Calculated properties

ZrCo$_{5}$ (space group F$\bar{4}$3m, cubic) by MACE-MPA-0 (machine-learned potential) → G$_{Hill}$ 66.62 GPa, VRH Young's modulus 178.3 GPa, elastic constant C$_{11}$ 262.7 GPa, elastic constant C$_{12}$ 144.3 GPa, elastic constant C$_{44}$ 72.11 GPa, ν (Hill average) 0.338
BiAgSe$_{2}$ (space group P$\bar{4}$2$_{1}$m, tetragonal) by PET-OMat-S+D3(BJ) (machine-learned potential) → G$_{Hill}$ 18.41 GPa, VRH Young's modulus 48.31 GPa, elastic constant C$_{11}$ 64.88 GPa, elastic constant C$_{12}$ 44.37 GPa, elastic constant C$_{13}$ 31.72 GPa, elastic constant C$_{33}$ 49.64 GPa
MgTiTe2 (space group P63/mmc) by DFT (PBEsol) → G$_{Hill}$ 35.53 GPa, VRH Young's modulus 90.60 GPa, elastic constant C$_{11}$ 102.0 GPa, elastic constant C$_{12}$ 39.61 GPa, elastic constant C$_{13}$ 51.63 GPa, elastic constant C$_{33}$ 119.2 GPa
rock-salt PuAs by MACE-MPA-0 (machine-learned potential) → G$_{Hill}$ 46.15 GPa, VRH Young's modulus 114.1 GPa, elastic constant C$_{11}$ 199.3 GPa, elastic constant C$_{12}$ 8.27 GPa, elastic constant C$_{44}$ 27.03 GPa, ν (Hill average) 0.236